Calculated properties

1. CsAuSe2 in P4/mbm: r2SCAN+rVV10 ρ_calc 6.41 g/cc, energy above the lowest-energy combination of other phases -33 meV per atom, cohesion energy 3.21 eV atom⁻¹
2. MgAgAlSb2 in P3m1: r2SCAN meta-GGA ρ_calc 5.42 g/cc, cohesion energy 2.78 eV atom⁻¹, electronic DOS g(E_F) 0.197 per eV per atom
3. α-ZrNI in Pmmn: rev-vdW-DF2 ρ_calc 5.29 g/cc, energy above the lowest-energy combination of other phases -116 meV per atom; vs lab value: density 5.31 g/cm³ (FeOCl type, X-ray density, X-ray powder diffraction)
4. Na2Ag2Br3Cl in P4/mmm: r2SCAN meta-GGA ρ_calc 4.61 g/cc, energy above the lowest-energy combination of other phases 27 meV per atom, cohesion energy 2.82 eV atom⁻¹
5. LiMgIn4 in I4/mcm: r2SCAN meta-GGA ρ_calc 5.78 g/cc, cohesion energy 2.26 eV atom⁻¹, electronic DOS g(E_F) 0.422 per eV per atom
6. PrAg2Zn in Fm-3m: r2SCAN meta-GGA ρ_calc 8.23 g/cc, energy above the lowest-energy combination of other phases 125 meV per atom, electronic DOS g(E_F) 1.02 per eV per atom
7. ilmenite-type KSbO3: r2SCAN meta-GGA ρ_calc 4.51 g/cc, energy above the lowest-energy combination of other phases 6 meV per atom, cohesion energy 4.16 eV atom⁻¹
8. GaAsO4 in C222_1: r2SCAN+rVV10 ρ_calc 4.12 g/cc, cohesion energy 4.58 eV atom⁻¹; vs lab value: GaAsO4 (hexagonal, P3121): density 4.2 g/cm³